Computed values

r²SCAN gives an interstitial chlorine atom (Cl_i) in niobium nitride in P-6m2 (lowest-energy site, Cl kicks out N and occupies its site, Cl coordinated by 6 Nb and 9 N, host N displaced off-lattice, Cl referenced to HCl with H2 as by-product) (remark: not checked against measurements; the small cell strains the interstitial, raising its energy) a solution energy (without zero-point energy) of 9.03 eV and a solution energy (with zero-point energy) of 9.06 eV.
PBEsol on r²SCAN geometries gives a copper-for-niobium substitution (CuNb) in niobium trialuminide in I4/mmm (remark: not checked against measurements) a solution energy (against bulk Cu and bulk Nb) of 2.24 eV.
r²SCAN predicts that Fe on Au's site in AuAl2 in Fm-3m (rich limits set by the pure elements or spontaneous vacancies, ignoring other compounds) (remark: not checked against measurements) has a solution energy (Au-rich, Fe from bulk Fe) of 1.51 eV and a solution energy (Al-rich, Fe from bulk Fe) of 0.06 eV.
optB86b-vdW on r²SCAN geometries gives an osmium-for-aluminum substitution (OsAl) in Ti2AlN in P63/mmc (remark: not checked against measurements) a solution energy (against bulk Os and bulk Al) of 0.76 eV.
RPBE on r²SCAN geometries gives a cadmium-for-silicon substitution (CdSi) in rhodium silicide in Pnma (element-rich limits at μi = μi(pure element) or where a vacancy formation energy reaches zero, other compounds neglected) (remark: not checked against measurements) a solution energy (Rh-rich, Cd from bulk Cd) of 1.07 eV and a solution energy (Si-rich, Cd from bulk Cd) of 2.65 eV.
optB86b-vdW on r²SCAN geometries predicts that a chromium-for-silicon substitution (CrSi) in pentatitanium trisilicide in P63/mcm (element-rich limits at μi = μi(pure element) or where a vacancy formation energy reaches zero, other compounds neglected) (remark: not checked against measurements) has a solution energy (Ti-rich, Cr from bulk Cr) of 0.93 eV and a solution energy (Si-rich, Cr from bulk Cr) of 3.00 eV.
PBEsol on rescaled r²SCAN geometries gives the V_Ru–S complex in Ru2Al3 in I4/mmm (S coordination: 4 Ru + 5 Al, one Al shifted from Al site to Ru site, includes vacancy creation, reference states: gaseous S2 for S, pure element for removed Ru) (remark: not checked against measurements) a solution energy (without zero-point energy) of 0.25 eV and a solution energy (with zero-point energy from r2SCAN) of 0.29 eV.
r²SCAN predicts that a single interstitial Ga atom in a-Ga2O3 (in charge state +3, EF = (E_VBM + E_CBM)/2, averaged over the most favourable site per cell) (remark: not checked against measurements; a learned potential made the glass) has a solution energy (against bulk Ga) of -2.84 eV and a solution energy (against a free Ga atom) of -5.68 eV.
r²SCAN gives Ge on Ir's site in IrO2 in P42/mnm (rich limits set by the pure elements or spontaneous vacancies, ignoring other compounds) (remark: not checked against measurements) a solution energy (Ir-rich, Ge from bulk Ge) of -2.16 eV and a solution energy (O-rich, Ge from bulk Ge) of -5.02 eV.
PBEsol on r²SCAN geometries gives a single interstitial Pt atom in a-Al2O3 (in charge state -1, EF = (E_VBM + E_CBM)/2, averaged over the most favourable site per cell) (remark: not checked against measurements; a learned potential made the glass) a solution energy (against bulk Pt) of 4.17 eV and a solution energy (against a free Pt atom) of -2.24 eV.
PBEsol on r²SCAN geometries gives Ta on Ti's site in TiB2 in P6/mmm (rich limits set by the pure elements or spontaneous vacancies, ignoring other compounds) (remark: not checked against measurements; may not be converged with the cell's size) a solution energy (Ti-rich, Ta from bulk Ta) of 0.75 eV and a solution energy (B-rich, Ta from bulk Ta) of -2.64 eV.
PBEsol on r²SCAN geometries predicts that a single interstitial Si atom in a-NbN (initial guess: largest voids, structure relaxed, mean across sites) (remark: not checked against measurements; a learned potential made the glass; the glass settled further at some sites) has a solution energy (against bulk Si) of 0.39 eV.